Simulation summary

formula, system, theory, remark, activation barrier (from the adsorbed state) [eV], transition-state energy (relative to the separated reactants) [eV], reverse barrier (from the adsorbed products) [eV]
α-cristobalite SiO2(101) slab with 4.9 single Si–OH groups per square nanometer of surface, "reaction Si-O-H* + AlMe3 → Si-O-AlMe2* + CH4 (next cycle's ligand exchange; following O-H* + SiCl4 → O-SiCl3* + HCl and then O-SiCl3* + H2O → O-SiCl2(OH)* + HCl and then O-SiCl2(OH)* + H2O → O-SiCl(OH)2* + HCl and then O-SiCl(OH)2* + H2O → O-Si(OH)3* + HCl; the grafted Si is bonded to one O of the surface), in-plane supercell area of 1.63 nm²", HSE06-D3(BJ)//r²SCAN+rVV10, r2SCAN+rVV10 missed its lab check on barriers, 0.52, -0.66, 1.58